Computed values

r2SCAN with a full core hole run on amorphous In-Ga-Zn-O (In:Ga:Zn = 5:1:6), O atom (neighbours In at 2.08 Å (which has 5 O), In at 2.17 Å (5 O), In at 2.18 Å (5 O), In at 2.32 Å (6 O)), quenched sample no. 6, free of defects, convolved with a 1 eV broadening function, energies calibrated on the observed peak of ZnO (remark: not checked against measurements; a learned potential made the glass) finished: O K-edge absorption cross section at the 1st of 4 peaks = 1.08 Mb, oxygen K-edge photoabsorption cross section at peak 2 of 4 = 0.71 Mb, maximum cross-section of the 3rd of 4 peaks in the O K-edge absorption spectrum = 0.68 Mb, O K-edge absorption cross section at the 4th of 4 peaks = 0.41 Mb
PBEsol on HSE06 geometries run on monoclinic ZrO2, H interstitial neighboring a Nb dopant on a Zr site, charge +1, spin 1/2, about C1 symmetry, nucleus: Zr with 7 O at 2.05 to 2.26 Å, 3.54 Å from the atom with the most spin finished: site spin magnetisation (Voronoi-cell integration) = 0.007 electrons
r2SCAN on r2SCAN+rVV10 geometries run on hydrogenated amorphous carbon (a-C:H) with 36% H (modelled as C96H54), reaction C-C + HBr → C-Br + H-C of one molecule with one C-C bond, at one 1.58 Å bond picked for a low transition state, with the attacked C bonded to 1 H and 2 C, and the leaving C to 4 C at angles of 91°, 113° and 133° to the bond (remark: barely checked against measurements; the glass is a bond-switching model; probably about 0.2 eV too low, to judge by coupled cluster on molecules; the highest of 2 saddles) finished: saddle-point energy (isolated molecule + pristine glass taken as zero) = 0.61 eV, E_act with respect to the molecule's most favorable state next to the bond = 0.78 eV
HSE run on O vacancy with 2 N in place of 2 O beside it near the interface of orthorhombic HfO2(100) on amorphous SiO2, within orthorhombic-phase HfO2 at a distance of 0.7 Å from interface 1 (remark: one site in one model; the defect moves or rebonds away from this site) finished: net spin moment of the cell at charge -2 = 0.00 μ_B
HSE run on rutile SnO2 (P42/mnm), Mo on Sn's site, charge 0, spin 1, about C2h symmetry, nucleus: Sn with 6 O at 2.06 to 2.07 Å, 3.72 Å from the atom with the most spin, mean of 2 alike (remark: the isotropic part lacks core polarization) finished: smallest-magnitude principal value of the ¹¹⁹Sn hyperfine tensor = -81.7 MHz, ¹¹⁹Sn hyperfine A-tensor eigenvalue with the second-largest absolute value = -81.7 MHz, largest-magnitude principal value of the ¹¹⁹Sn hyperfine tensor = -88.6 MHz
r²SCAN run on AlN, Ag dopant on an Al site, μ_tot(q = -1) = 1 μB, μ_tot(q = -2) = 0 μB (remark: such energies were too low in their lab check) finished: photon energy of vertical emission on electron capture at charge -1, if radiative = 2.21 eV, vertical electron photoionization energy of the defect in charge state -2 = 3.41 eV, vertical optical emission energy, defect to valence band, charge -2 before capture = 1.50 eV, vertical photoionization energy for hole emission from charge state -1 = 2.69 eV
r2SCAN ΔSCF on r2SCAN+rVV10 geometries run on Si0.5Ge0.5(100)-(2×1) slab whose dimer atoms each carry one Cl, N atom (bonded to 2 C, and to Ge of the surface) of intact adsorbed pyridine, surface coverage 0.82 nm⁻² (remark: one random arrangement of the alloy; a bond of the surface opens; less sure, as electrons probably drifted into a level that the hole pulls down) finished: binding energy Eb of the nitrogen 1s level with respect to the vacuum level of the surface without adsorbates (calibrated to one measured line) = 406.26 eV
optB88-vdW on rev-vdW-DF2 geometries run on bare Ni(111), ordered monolayer of the carboxylic acid C12H25NO2 (R-COOH → RCOO* + ½ H2, R = 11-aminoundecyl), 5.5 molecules per nm², 2 per cell (remark: not checked against measurements; uncertain by about 0.2 μB) finished: adsorption-induced change in the spin magnetic moment of the ferromagnetic slab = 0.1 μB per molecule
r2SCAN+rVV10//rev-vdW-DF2 run on decomposition of Si3H8* to SiH3SiH2SiH2* + H* over silicon-terminated NbSi2(10-12) with preadsorbed niobium (16.9 atoms/nm²), cell cross-section 1.53 nm^2 (remark: the same calculation in rev-vdW-DF2 missed its lab check on clean surfaces' barriers; the surface itself rearranges; the layer rearranges into a lower form than its reference; an adsorbed state may be short-lived; the layer is metastable; no saddle, as the path falls straight to the products; a reactant or product has no intact minimum; further bonds break past the saddle) finished: proposed-path E_max relative to infinitely separated product adsorbates = 2.77 eV
ωB97M-V/SMD//B3LYP-D4 run on HF-mediated cleavage, with HCl, of the Si–O bond in the SiO_xN_y cluster Si(NH2)3–OSiH3 in aqueous solution, 3 additional explicit water molecules, 1 M preassociated etchant, associative pathway (remark: this method missed its lab check; probably overstates the barrier, as another protonated group would leave first) finished: Gibbs free energy barrier at 25 °C (largest rise from the reactants or any preceding minimum, including off-path minima) = 102.1 kJ/mol, log10 of the Eyring rate constant per bond (s⁻¹) at 25 °C and 1 M preassociated etchant = -5.1
r2SCAN-D4/SMD//B3LYP-D4 run on aqueous cleavage of the Si-H bond of SiH(NH2)2-H (a cluster model of hydrogen-rich nitride or polysilazane) by water, associative route in pure H₂O, 3 explicit waters in addition to the reactants (remark: this method missed its lab check) finished: Gibbs energy of the fourth transition state relative to the separated reactants (Si-O forms and 2 H transfers, 25 °C) = 24.6 kJ/mol, Gibbs free energy of the fourth intermediate (adduct) relative to the separated reactants at 25 °C = -38.7 kJ/mol, Gibbs free energy of the fifth transition state (Si–H bond cleavage) relative to the separated reactants at 25 °C = 17.9 kJ/mol, Gibbs energy of the fifth intermediate relative to the separated reactants (with the bond broken and a new group on the center, 25 °C) = -18.7 kJ/mol, free energy of the sixth TS referenced to infinitely separated reactants (H transfer) at 25 °C = -20.0 kJ/mol, ΔG of the product complex vs. separated reactants (25 °C) = -113.3 kJ/mol
r2SCAN ΔSCF on r2SCAN+rVV10 geometries run on pristine copper (111) substrate, surface Cu atom (bonded to 9 Cu, and to C of the adsorbate; level with the adsorbate-free surface's top heavy atom; one of 3 alike) beside intact adsorbed C2H5, surface coverage 1.14 nm⁻² finished: binding energy of the Cu 2p3/2 photoemission line (zero at the Fermi level, calibrated using one measured line) = 932.62 eV, ΔBE(Cu 2p3/2) vs. the substrate peak = -0.18 eV, initial-state Cu 2p3/2 chemical shift referenced to the substrate signal = -0.19 eV, final-state component of the Cu 2p3/2 CLS (referenced to the substrate line) = 0.01 eV